First-principles data

When an O atom (neighbours Zn at 1.90 Å (which has 4 O), Zn at 1.92 Å (5 O), Zn at 1.96 Å (4 O); 2.74 Å from the defect) at an O vacancy holding two H (charge 0; as two H on metals; the missing O was bonded to 1 Ga and 3 Zn; nearest metals Ga at 1.6 Å, Zn at 2.1 Å, Zn at 2.2 Å, Zn at 3.0 Å and Zn at 3.5 Å) in amorphous Ga-Zn-O with Ga:Zn = 1:5 is calculated with HSE06 on r2SCAN geometries (remark: such values missed their lab check; a learned potential made the glass; includes a lasting rearrangement of the glass), the ¹⁷O NMR quadrupolar coupling parameter C_Q is -4.21 MHz and the asymmetry parameter η of the electric field gradient tensor is 0.64.
We ran r2SCAN on an O atom (bonded to 1 Ga and 3 Zn; 2.52 Å from the defect) at interstitial H (charge -1; as H on metal; nearest metals Zn at 1.7 Å, In at 1.8 Å, Zn at 2.7 Å, Zn at 2.8 Å and Zn at 3.0 Å) in a-InGaZnO (In:Ga:Zn = 2:1:3) (remark: such values missed their lab check; a learned potential made the glass; usually not the lowest form at this charge; includes a lasting rearrangement of the glass; the sign means little, as η is near 1) and found that its ¹⁷O NMR quadrupolar coupling parameter C_Q is 1.98 MHz and its asymmetry parameter η of the electric field gradient tensor is 0.90.
When the band of the O-H stretch of OH bonded to Hf (the highest in wavenumber of 3 such; one mode per cell) at the reacting site before the step Hf-O-H* + SiH(NMe2)3 → Hf-O-SiH(NMe2)2* + HNMe2 (earlier: HfCl4 binds at O-H and loses Cl as HCl, then H2O replaces the grafted group's Cl with OH, releasing HCl (three times)) on hydroxylated (101) face of α-cristobalite SiO2 with 4.9 OH nm⁻² present as single silanols (1.6 nm² per periodic cell) is calculated with rev-vdW-DF2, the ⟨d⟩ of the stretching bonds is 0.964 angstrom.
We ran ωB97M-V/SMD//B3LYP-D4 on the third intermediate in the aqueous cleavage of the Si-N bond of SiF3-N(SiH3)2 (a cluster model of silicon nitride) by acid hydrolysis with H3O⁺ (2 further explicit waters, etchant at 1 mol/L, associative path; at this point: adduct) and found that its Wiberg bond index of the Si–N bond to the leaving group is 0.45, its IAO net charge q(Si) of the central atom is 2.01 e, its q_IAO(leaving N) is -1.10 e and its Si-O Wiberg bond order (new bond) is 0.69.
When the Fe(C6H4O2)2²⁻ ion in water solution (square planar, quintet, ligand bound by 4 phenolic O; ligand, in any protonation state: catecholate) is calculated with B3LYP-D4/C-PCM with no outer waters, the computed Fe–O(phenol) bond length is 2.017 angstrom.
We ran HSE06 on a C-on-O substitution paired with a Sr-on-Hf substitution (C_O–Sr_Hf) in monoclinic hafnium dioxide (most favourable atomic arrangement for each defect charge) (remark: the pair may not be bound; the supercell may bias an open shell's anisotropy; not checked against measurements) and found that its lowest of the three principal elastic dipole components, charge -3, Fermi level pinned to the VBM (positive = lattice dilation) is 20.1 eV, its median eigenvalue of Pij for q = -3 and EF = Ev (positive = lattice expansion) is 28.7 eV and its P1 in the -3 charge state for EF = Ev (elastic dipole principal values ordered P1 ≥ P2 ≥ P3, positive for dilatation of the crystal) is 37.9 eV.
When Ge-O bond rupture in Ge(OH)3-OH by H2O2 that retains its O-O bond, in aqueous solution (3 additional explicit H₂O, etchant at 1 mol L⁻¹, associative reaction path) is calculated with ωB97M-V/SMD//B3LYP-D4 (remark: this method missed its lab check; in ωB97M-V/SMD it lies below a neighboring minimum, so is no barrier from that side), the relative Gibbs energy of TS1 (Ge-O bond forming and H transfer, 25 °C, separated reactants taken as zero) is 50.0 kJ mol⁻¹.
We ran r2SCAN ΔSCF on a Si-on-N antisite defect paired with a Si-on-N antisite defect (Si_N–Si_N) in β-silicon nitride (charge -2, on the N site with 3 Si at 1.73 to 1.74 Å, atom: N with 3 Si at 1.71 to 1.77 Å, 2.9 Å from the defect) (remark: such values missed their lab check) and found that its N 1s binding energy shift with respect to the corresponding site in the pristine bulk is -1.88 eV, its N 1s core-level shift with respect to the site-averaged pristine bulk value is -1.77 eV, its N 1s initial-state CLS vs. the equivalent site in defect-free bulk is -1.59 eV and its core-hole screening component of the nitrogen 1s XPS chemical shift vs. the same crystallographic site in the defect-free crystal is -0.29 eV.
We ran HSE06 on a Zn substitutional paired with Cr in an interstitial position (Zn_Si–Cr_i) in diamond cubic silicon (space group Fd-3m, #227) (charge 0, spin 2, about Cs symmetry, nucleus: Cr with 1 Zn at 2.45 Å and 9 Si at 2.54 to 2.84 Å, part of the defect and with the most spin) and found that its Voronoi spin population of the atom is 3.725 electrons, its Ns↑ − Ns↓ in the atom's PAW sphere is 0.038 electrons, its atomic p spin population ρp (PAW sphere) is 0.039 electrons and its d-orbital spin population in the atom's PAW sphere is 3.481 electrons.
We ran r2SCAN+rVV10 on the reaction H2O(g) → OH* + H* (dissociative adsorption; OH goes to the Ga atom and H to the As atom) at a threefold atom at the trench's edge and the dimer atom that it bears (bare Ga and bare As) on clean GaAs(001)-β2(2×4) (in-plane supercell area 2.55 nm²) (remark: not checked against measurements) and found that its adsorption energy prior to reaction, negative for binding is -0.89 eV and its reaction energy ΔE, separated reactants → product is -0.62 eV.
We ran RPBE on rescaled r2SCAN geometries on a suspended (0001)-oriented film, 2.99 nm in thickness, of intermetallic Cu2Al3 (space group P-3m1, #164) (atomic layers: 30, termination: Al on Cu (both faces), unrelaxed first interlayer spacing: 0.95 Å, temperature: 300 K, current direction: [1-100]) (remark: not checked against measurements; run without spin, though it may be magnetic) and found that its ballistic conductance normalised to width is 24.0 G₀/nm, its ballistic Landauer conductance per cross-sectional area G/A is 0.609 ×10¹⁵ S/m², its (G_bal/A)/(G_bal/A)_bulk is 0.985 and its conductivity ratio σ/σ_bulk assuming equal, constant relaxation times is 0.813.
When one He atom in amorphous phase of La2Si2O7 (at the minimum-energy site of one simulation cell, centre 2.72 Å from the closest atom of the guest-free glass, closest contact He···O = 2.74 Å) is calculated with rev-vdW-DF2 on r2SCAN+rVV10 geometries (remark: not checked against measurements; a learned potential made the glass), the solution energy (relative to the free gas, negative if bound) is 0.00 eV.
We ran r2SCAN on a Ga-on-Hf substitution paired with a W-on-Hf substitution (Ga_Hf–W_Hf) in HZO (space group Pc, #7) (+1 charge state, polar o-phase, Hf and Zr ordered on alternate (001) planes) (remark: such values missed their lab check, which had only other elements) and found that its initial-state chemical shift of the zirconium 3d binding energy for one atom 4.5 Å from the centre of the defect, referenced to the perfect lattice is 0.00 eV and its initial-state chemical shift of the zirconium 3d binding energy for one atom 5.0 Å from the centre of the defect, referenced to the perfect lattice is 0.34 eV.
We ran r2SCAN on a B substitutional paired with a N substitutional (B_Ge–N_Ge) in diamond-cubic germanium (total magnetic moment 0 μB for q = 0 and 1 μB for q = -1) (remark: the pair isn't bound at some charges; such barriers missed their lab check, and real ones can be far lower) and found that its Marcus-theory energy barrier to electron capture, initial charge 0 is 0.02 eV and its Eb (Marcus), hole capture, q = -1 is 0.48 eV.
We ran optB88-vdW//rev-vdW-DF2 on the reaction Rh(acac)(cod)* → Rh(cyclo[CCH2CH2CHCHCH2CH2CH])(acac)* + H* on Rh(100) (acac: acetylacetonate, cod: 1,5-cyclooctadiene) (remark: this method puts whole depositions too far uphill) and found that its reaction energy relative to isolated adsorbed species, without coadsorbate interactions is -0.56 eV.
When a surface O atom (bonded to 3 Zr, and to P of the adsorbate; 0.6 Å below the adsorbate-free surface's top heavy atom) beside reacted PCl3 (split into ClP (on O) and 2 × Cl (on Zr)) on hydroxylated monoclinic ZrO2(-111), with 4.5 bridging OH per nm² (coverage 0.75 per nm²) is calculated with PBEsol ΔSCF on r2SCAN+rVV10 geometries (remark: its lab check passed, but had no case like this; other products may be lower), the O 1s core ionization energy (relative to the vacuum level of the surface with no adsorbate, calibrated using one experimental peak) is 536.47 eV and the ΔBE(O 1s) vs. the substrate peak is 1.64 eV.
We ran transition-state theory on r2SCAN+rVV10 on the etch step *InCl2 + Cl2(g) → *InCl2-Cl + Cl (on 1 As and 1 In), where Cl is shared with In (Cl2 splitting its Cl-Cl bond; once the site has reacted with 2 Cl2) on bare In0.5Ga0.5As(110) surface (1.46 nm² slab cell) (remark: not checked against measurements; a barrierless path may exist; a lower path may exist; a surface atom is also pulled from its site; the alloy is an ordered stand-in; the saddle may be that of another motion) and found that its log10(rate/s⁻¹) per free site, from the gas at 1 Torr and 600 °C is 4.6, its log10 k (k in s⁻¹) at 25 °C, starting from an intermediate is 7.1, its log10 k (k in s⁻¹) at 250 °C, starting from an intermediate is 9.2 and its log10 k (k in s⁻¹) at 600 °C, starting from an intermediate is 10.4.
We ran r2SCAN on an O atom (bonded to 2 In and 2 Zn; 3.39 Å from the defect) at an O vacancy (charge +2; the missing O was bonded to 2 In and 2 Zn; nearest metals In at 2.4 Å, In at 2.5 Å, Zn at 2.6 Å, Zn at 2.6 Å and Zn at 3.4 Å) in amorphous In-Zn-O with In:Zn = 1:5 (remark: such values missed their lab check; a learned potential made the glass) and found that its ¹⁷O NMR quadrupolar coupling parameter C_Q is 4.13 MHz and its asymmetry parameter η of the electric field gradient tensor is 0.69.
When a C atom (bonded to H and 2 C; one of 3 alike) of intact adsorbed pyridine on bare zinc-blende ZnS(110) (at a coverage of 0.82/nm²) is calculated with r2SCAN on r2SCAN+rVV10 geometries (remark: less sure, as electrons probably drifted into a level that the hole pulls down), the Q_Bader of C (final state, incl. core-hole charge) is -1.24 e and the adsorbate Bader electron gain in the core-hole state (overstates charge transfer) is 0.21.
When the reaction N2H4* → 2 NH2* on Mo(321) precovered with 6.3 I per nm² (1.11 nm² cell) is calculated with harmonic transition-state theory on optB88-vdW//rev-vdW-DF2 (remark: the same calculation in rev-vdW-DF2 missed its lab check on clean surfaces' barriers; the barrier may be too high, as the path starts above the reactants' lowest state), the log10(k1/s⁻¹), forward step, T = 200 °C is 5.2, the log10(k1/s⁻¹), forward step, T = 300 °C is 6.7, the log10(k1/s⁻¹), forward step, T = 400 °C is 7.7 and the log10 of the reverse reaction rate per site in s⁻¹ at unit coverages and 300 °C is -17.3.
We ran HSE06 at r2SCAN's lattice on a vanadium-on-Si substitution paired with a C interstitial in 4H-silicon carbide (4H polytype, charge 0, Cs symmetry, local vibrational mode: the highest of 3, mainly a stretch of C-C) and found that its harmonic wavenumber ν̃ is 1562 cm-1.
When O-vacancy defect in a-In-Ga-Zn-O of metal composition In:Ga:Zn = 1:4:1 (atomic) (avg. of 3 O sites, NN = 1 In + 1 Ga + 1 Zn) is calculated with HSE06 (remark: a learned potential made the glass; not checked against measurements), the smallest single-jump barrier for the vacancy to move, charge +2 is 0.44 eV.
We ran harmonic transition-state theory on r2SCAN+rVV10//rev-vdW-DF2 on CH3N(CH2)CHCH* → CH3N(CH)CHCH* + H* on Co/Si-terminated CoSi2(110) (remark: the same calculation in rev-vdW-DF2 missed its lab check on barriers) and found that its log10(k1/s⁻¹), forward step, T = 200 °C is 9.2, its log10(k1/s⁻¹), forward step, T = 300 °C is 10.1, its log10(k1/s⁻¹), forward step, T = 400 °C is 10.7 and its log10 of the reverse reaction rate per site in s⁻¹ at unit coverages and 300 °C is 8.1.
When antipolar Pbca-Hf0.5Zr0.5O2 with 6.25% of the host cations replaced by magnesium and 12.5% by tantalum (zero pressure, one Hf13Zr13Ta4Mg2O64 SQS) is calculated with LDA (remark: not checked against measurements), the smallest of the three pseudocubic lattice parameters is 4.943 angstrom, the intermediate axis length of the pseudocubic unit cell is 4.997 angstrom and the largest pseudocubic lattice parameter is 5.170 angstrom.
We ran HSE06 on a silicon monovacancy near the interface of Al2O3 with the (001) face of silicon (1.8 Å into the Si from interface 2, the lower (001) face of Si against Al2O3, at a site bonded to 4 Si) (remark: one site in one model; a nearby site is lower; a lower state of another sort isn't counted; the defect moves or rebonds away from this site; includes a wider rearrangement of the stack; the carrier is trapped on other atoms nearby; this method missed its lab check; includes rebonding) and found that its mass-weighted atomic displacement on charge capture or emission, ΔQ (0/-1) is 15.7 amu^½ Å.
When amorphous LaAlO3 with one added Ga atom (EF = E_CBM − Eg/2) is calculated with HSE06 on r2SCAN geometries (remark: not checked against measurements; a learned potential made the glass), the stable charge state q is 3 e.
We ran r2SCAN+rVV10 on La,Ta-codoped polar orthorhombic HfO2 (Pca2₁) with 6.25% La and 6.25% Ta on the cation sites ((001) film, -2% biaxial strain, Hf28La2Ta2O64 SQS cell, homogeneous polarization switching via Pbcm with O crossing the cation planes) (remark: not checked against measurements) and found that its activation barrier for ferroelectric switching is 135.3 meV per formula unit, its energy offset of the reversed-polarization state from the starting state, without dopant migration is 0.5 meV per formula unit and its half the switched polarization along c is 67.6 μC/cm².
When a ferroelectric Pca2_1 Hf0.5Zr0.5O2(001) film sandwiched between Ti-terminated TiN(111) electrodes under short-circuit conditions (8 cation planes thick, ordered alloy, rock-salt TiN strained to fit the film, abrupt single-domain model, polarization counted from cubic fluorite, with Ta in place of all the outermost cations and 1/2 O added for each outermost cation at its top interface, polarized toward the top interface) is calculated with HSE06 band edges on the r2SCAN+rVV10 line-up (remark: this method missed its lab check), the electron barrier height for polarization directed away from the interface is 1.35 eV, the conduction-band offset from the electrode Fermi level (P toward the interface) is 1.59 eV, the hole barrier height for polarization directed away from the interface is 4.42 eV and the hole barrier Φh at the interface with positive bound polarization charge is 4.18 eV.
When an O atom (bonded to 4 In at 2.14 to 2.38 Å) in a-InGaZnO (In:Ga:Zn = 5:1:3) (pristine, quenched model 5) is calculated with LAK on r2SCAN geometries (remark: such values missed their lab check; a learned potential made the glass), the ¹⁷O NMR quadrupolar coupling parameter C_Q is 1.15 MHz.
We ran r2SCAN+rVV10//rev-vdW-DF2 on the reaction 1/4 [CuCl]4(g) + SiH(CH3)3(g) → Cu(s) + SiCl(CH3)3(g) + 1/2 H2(g) (remark: this method missed its lab check, putting depositions too far uphill) and found that its E_elec(products) − E_elec(reactants) is -1.30 eV, its Gibbs free energy change at 200 °C for gaseous reactants and products each at 1 bar is -1.34 eV, its Gibbs free energy change at 300 °C for gaseous reactants and products each at 1 bar is -1.35 eV and its Gibbs free energy change at 400 °C for gaseous reactants and products each at 1 bar is -1.36 eV.
When a near-interface N-Ga3 dangling bond for HfO2 on GaN(0001) (1.2 Å into the GaN from interface 2, the N face, (000-1), of GaN against HfO2, total charge 0, reaction: N• + H2 → N-H + H) is calculated with HISS (remark: one path at one site in one model; the released atom ends up bonded, not free; not checked against measurements), the forward barrier height is 0.33 eV.
We ran r2SCAN on r2SCAN+rVV10 geometries on the reaction Ge-O + CH3OH → Ge-OCH3 + H-O of one molecule with one Ge-O bond in amorphous phase of GeO2 (mean of representative bonds, n = 3) (remark: barely checked against measurements; a learned potential made the glass; probably about 0.2 eV too low, to judge by coupled cluster on molecules; at some sites the attacked bond doesn't fully break; at some sites a higher saddle may lie on the way) and found that its TS energy (relative to the isolated molecule and bare glass) is 1.21 eV.